Calculated properties

Formula  Symmetry  Method  Calculated electronic band gap [eV]
Hf3VC3N  R3m  r²SCAN+D3(BJ)  0.00